Computed values

PET-OMat-S (machine-learned potential) gives Zr₄PbGe [Imma, orthorhombic] a minimum optical phonon frequency ω_min at the Γ point (imaginary modes negative) of 48.23 1/cm. DFT (PBEsol) gives Sc3RhIn2 [P4/mmm] a minimum optical phonon frequency ω_min at the Γ point (imaginary modes negative) of 75.29 1/cm. DFT (PBEsol) predicts that LuAgS2 [C2] has a minimum optical phonon frequency ω_min at the Γ point (imaginary modes negative) of 46.59 1/cm, a mean clamped-ion dielectric constant of 8.351, a κl,avg (300 K) of 1.452 W/m·K, an isotropic average of the lattice thermal conductivity tensor at room temperature in the absence of isotopic disorder of 1.454 W/m·K and an orientationally averaged refractive index in the long-wavelength limit of 2.890. rVV10 gives V3Se2 [I4/mmm] (on the lattice of V3S2) a minimum optical phonon frequency ω_min at the Γ point (imaginary modes negative) of 80.69 1/cm. DFT (PBEsol) predicts that Cu₂CdSnSeTe₃ [Cm, monoclinic] (uniaxial [010] strain of +3%, laterally clamped) has a minimum optical phonon frequency ω_min at the Γ point (imaginary modes negative) of 44.55 1/cm. DFT (PBEsol) gives ordered Ga₀.₄Al₀.₆N [Imm2, orthorhombic] (10 GPa) a minimum optical phonon frequency ω_min at the Γ point (imaginary modes negative) of 129.9 1/cm, a κl,avg (300 K) of 120.1 W/m·K and an isotropic average of the lattice thermal conductivity tensor at room temperature in the absence of isotopic disorder of 127.7 W/m·K. PET-OMat-S (machine-learned potential) gives LaNiSb [P6₃/mmc, hexagonal] a minimum optical phonon frequency ω_min at the Γ point (imaginary modes negative) of 47.49 1/cm. hybrid DFT (HSE06) predicts that SrSn₂Te₃ [P3̄m1, trigonal] has a minimum optical phonon frequency ω_min at the Γ point (imaginary modes negative) of 26.63 1/cm. DFT (PBEsol) predicts that ordered CdS₀.₇₅Se₀.₂₅ [I4/mmm, tetragonal] (uniaxial strain ε = +2% along [100]) has a minimum optical phonon frequency ω_min at the Γ point (imaginary modes negative) of 37.19 1/cm. DFT (r2SCAN) predicts that Cs₂YLuS₄ [P3̄m1, trigonal] has a minimum optical phonon frequency ω_min at the Γ point (imaginary modes negative) of 39.33 1/cm, a mean clamped-ion dielectric constant of 4.644, an orientationally averaged refractive index in the long-wavelength limit of 2.155 and an optical anisotropy Δn (ne − no) of -0.118. PET-OMat-S (machine-learned potential) predicts that InGeTe₂ [R3̄m, rhombohedral] (uniaxial strain ε = +1% along [11̄00]) has a minimum optical phonon frequency ω_min at the Γ point (imaginary modes negative) of 43.67 1/cm. DFT (PBEsol) predicts that Ca3AgMg2 [P4/mmm] has a minimum optical phonon frequency ω_min at the Γ point (imaginary modes negative) of 65.78 1/cm, a ρph(300 K) in the ab plane of 12.86 uOhm cm, a c-axis electron-phonon resistivity at room temperature of 14.50 uOhm cm, an EPC constant λ of 0.290 and an electron mean free path at room temperature of 9.674 nm. DFT (r2SCAN) gives LuScZnIn [I4/mmm, tetragonal] a minimum optical phonon frequency ω_min at the Γ point (imaginary modes negative) of 73.27 1/cm. EAM (force field) predicts that MgAgAl₄ [C2/m, monoclinic] (biaxially strained by +2.4% in the (001) plane) has a minimum optical phonon frequency ω_min at the Γ point (imaginary modes negative) of 65.10 1/cm. DFT (r2SCAN) predicts that TiZnAl [P6̄m2, hexagonal] has a minimum optical phonon frequency ω_min at the Γ point (imaginary modes negative) of 108.1 1/cm, a ρph(300 K) in the ab plane of 52.66 uOhm cm, a c-axis electron-phonon resistivity at room temperature of 14.45 uOhm cm, an EPC constant λ of 0.242 and an electron mean free path at room temperature of 8.207 nm. SevenNet-0 (machine-learned potential) gives BaMgIn₃ [I4̄m2, tetragonal] (biaxially strained by -0.5% in the (001) plane) a minimum optical phonon frequency ω_min at the Γ point (imaginary modes negative) of 26.45 1/cm.